DFT results

Q: What does r2SCAN give for an aluminum-on-silicon substitution neighboring a chlorine-on-carbon substitution in 4H-SiC (4H polytype, charge 0, on the Si site with 4 C at 1.89 to 1.90 Å and the C site with 4 Si at 1.88 to 1.90 Å, atom: Si with 3 C at 1.85 Å and 3 Si at 2.48 to 2.50 Å, 2.6 Å from the defect)?
A: The ground-state q_Bader(Si) is 1.95 e and the shift in the QTAIM atomic charge of Si from its value in the defect-free crystal is -0.79 e.

Q: What does r2SCAN give for an O atom (bonded to 1 Ga and 3 Zn; 2.61 Å from the defect) at an O vacancy with one H 2.5 Å away (charge -1; as H on metal; the missing O was bonded to 1 Ga and 2 Zn; the metals nearest to the vacant site are Ga at 1.6 Å, Zn at 1.7 Å, Zn at 2.2 Å, Ga at 2.9 Å and Ga at 3.3 Å) in amorphous Ga-Zn oxide (Ga:Zn = 1:1) (remark: such values missed their lab check; a learned potential made the glass; metals trap two of the electrons)?
A: The NQCC C_Q for ¹⁷O is 3.30 MHz and the quadrupolar asymmetry is 0.88.

Q: What does optB86b-vdW on r2SCAN geometries give for solute Ru atoms in NiSi₂ in Fm-3m, no. 225 (element-rich limits at μi = μi(pure element) or where a vacancy formation energy reaches zero, other compounds neglected) (remark: not checked against measurements)?
A: The equilibrium interstitial diffusion activation energy Q in the Ni-rich limit, measured from its lowest-energy site is 4.25 eV and the equilibrium interstitial diffusion activation energy Q in the Si-rich limit, measured from its lowest-energy site is 5.20 eV.

Q: What does RPBE//r2SCAN+rVV10 give for the reaction Al(CH3COO)* + F* + CH3COOH(g) → Al(CH3COO)2* + HF(g) at a top Al atom (originally bonded to 3 F and 3 O) on fluorinated α-Al2O3(0001), with 10.2 F per nm² (in a rebuilt form of the surface, 1.37 nm² cell) (remark: not checked against measurements; the surface has many rebuilt forms, and lower ones may exist)?
A: The ΔE of ligand uptake is 0.11 eV.

Q: What does LAK on r2SCAN geometries give for an In atom (bonded to 6 O; 3.84 Å from the defect) at an O vacancy (charge 0; the missing O was bonded to 1 In and 2 Ga; nearest metals Ga at 1.5 Å, Ga at 1.7 Å, In at 2.2 Å, Ga at 3.5 Å and Ga at 3.6 Å) in amorphous ternary oxide containing indium and gallium in a mole ratio of 1 to 5 (remark: such values missed their lab check, which had only other elements; a learned potential made the glass; the sign means little, as η is near 1)?
A: The ¹¹⁵In quadrupolar coupling constant C_Q is -243 MHz.

Q: What does HSE06 give for Ir on Sn's site in rutile SnO2 in P42/mnm (charge +2, spin 1/2, about D2h symmetry, nucleus: Ir with 6 O at 1.87 to 1.95 Å, part of the defect and with the most spin) (remark: transition-metal guests' couplings missed their lab check; much of the isotropic part may be the PAW potential's error; the PAW potential made test molecules' isotropic parts too large; the orbital term is left out, and may be large; the isotropic part lacks core polarization; in a test radical the isotropic part was over 25% off the all-electron value)?
A: The Fermi contact hyperfine coupling of ¹⁹³Ir is -88.1 MHz.

Q: What does r2SCAN on HSE06 geometries give for a nitrogen-on-arsenic substitution neighboring an oxygen-on-arsenic substitution in ZB GaAs (charge 0, spin 1/2, about Cs symmetry, nucleus: As with 4 Ga at 2.45 to 2.46 Å, 6.28 Å from the atom with the most spin, mean of 2 alike) (remark: this charge is never the stable one)?
A: The N↑ − N↓ in the atom's Voronoi cell is 0.016 electrons.

Q: What does HSE06 give for a magnesium-on-boron substitution neighboring the nitrogen vacancy in hexagonal BN (at the measured lattice, charge +1, spin 1/2, about Cs symmetry, nucleus: B with 3 N at 1.44 to 1.45 Å, 3.78 Å from the atom with the most spin, mean of 2 alike) (remark: in a test radical the isotropic part was over 25% off the all-electron value)?
A: The a_iso(¹¹B) is 3.49 MHz and the ¹¹B anisotropic hyperfine constant b (A∥ = a + 2b) is 0.79 MHz.

Task: estimate the RPBE//rev-vdW-DF2 result for SiH₄ on diazabutadiene-precovered (0.7 iPr-dad nm⁻²) Si-terminated CoSi₂(111) (1.49 nm² cell, iPr-dad: 1,4-diisopropyl-1,4-diazabutadiene) (remark: the same calculation in rev-vdW-DF2 missed its lab check on clean surfaces; the clean surface's cell may differ in width).
Answer: adsorption energy penalty vs. the clean surface (positive = weaker binding) 0.01 eV

Q: What does r2SCAN+rVV10 with HSE06 band edges give for oxygen in an interstitial position in B1 PbS (optimal growth conditions for doping, O at -2.12 eV on a chemical-potential scale where the pure element is 0) (remark: a lower state may be missing; not checked against measurements)?
A: The formation energy at the VBM for charge state 0 is 1.75 eV, the formation energy at the VBM for charge state -2 is 2.22 eV and the ΔHf (EF = E_VBM + Eg/2) is 1.42 eV.

Task: estimate the RPBE//rev-vdW-DF2 result for CH₃CH₂OH(ads) → CH₂CH₂OH(ads) + H(ads) on Mo(110) at a PF₃ precoverage of 3.6 nm⁻² (lateral cell area: 1.12 nm²).
Answer: transition-state energy relative to the adsorbed reactant 1.16 eV, transition-state energy relative to the separately adsorbed products 1.31 eV and transition-state energy relative to that on the clean surface, both referenced to the gas phase -0.09 eV

Task: estimate the HSE06 result for an adatom of Au on free-standing monolayer MoSi2N4 (remark: not checked against measurements).
Answer: binding energy of the free neutral atom to the sheet (positive if bound) 0.05 eV